When Ti4PtNi3Si4 [Pm] (biaxial ε∥ = +2.4%, (001) plane) is calculated with vdW-DF-cx (remark: doubtful: the average over energy may be far from the value at the Fermi level itself, and can even change the other way), the density of states within about 0.4 eV of the Fermi level is 0.560 states/eV per atom.
When vanadium(V) oxyfluoride [P41] is calculated with PBE+D3(BJ), the energy of formation is -2.6 eV per atom.